Simulation summary

Crystal & Symmetry & Case & Functional & Remark & Result \\
\hline
gaseous WOF2 & - & 10 Pa in N2 diluent (100 Pa) & unimolecular rate theory on PBE0-D3(BJ) & the same calculation in ωB97M-V missed its lab check on main-group rates; the fastest channel needs a change of spin, so may be far slower & upper bound on the total one-step unimolecular decomposition rate constant, as log10(k/s⁻¹), at 100 °C -63.8; upper bound on the total one-step unimolecular decomposition rate constant, as log10(k/s⁻¹), at 200 °C -47.5; upper bound on the total one-step unimolecular decomposition rate constant, as log10(k/s⁻¹), at 300 °C -37.0; upper bound on the total one-step unimolecular decomposition rate constant, as log10(k/s⁻¹), at 400 °C -29.7 \\
F_i in a-InGaZnO4 & - & fluoride site at q = -1, bond lengths F–Ga 1.88 Å, F–In 2.49 and 2.56 Å, Fermi level at the CBM, relative to ½F2 & r²SCAN & a learned potential made the glass; not checked against measurements; one site in one model & formation energy in charge state -1 -2.89 eV \\
HfSiO4 & I41/amd & F on O's site, charge 0, spin 1/2, about Cs symmetry, nucleus: O with 1 Si at 1.64 Å and 2 Hf at 2.10 to 2.29 Å, 2.85 Å from the atom with the most spin, mean of 2 alike & r2SCAN on HSE06 geometries & this charge is never the stable one; in a test radical the isotropic part was over 25% off the all-electron value & ¹⁷O Fermi contact term -50.2 MHz; anisotropic part b of the ¹⁷O hyperfine interaction (A∥ = a_iso + 2b) -10.5 MHz \\
a-InGaZnO (In:Ga:Zn = 4:1:1) & - & O atom (bonded to 2 In, 1 Ga and 1 Zn at 2.05 to 2.23 Å), melt-quench model no. 4, without defects & r²SCAN & such values missed their lab check; a learned potential made the glass & ¹⁷O QCC (C_Q) 1.67 MHz; asymmetry ηQ of the quadrupole coupling tensor 0.45 \\